Computed values

| compound | space group | theory | result |
|---|---|---|---|
| tetragonal intermetallic Mn₁₅Co₄Ga | P4/mmm, tetragonal | r2SCAN | magnetisation 1.02 T; spin polarisation at Fermi level 18 % |
| rhombohedral intermetallic Ti₄V₉ | R-3m, rhombohedral | r2SCAN | magnetisation 0.17 T; spin polarisation at Fermi level -26 % |
| monoclinic La₂ScVS₆ (lanthanum scandium vanadium sulfide) | P2₁/c, monoclinic | r2SCAN | magnetisation 0.11 T |
| monoclinic CrNpCl₆ (chromium neptunium chloride) | C2/m, monoclinic | r2SCAN+U+rVV10 | magnetisation 0.40 T |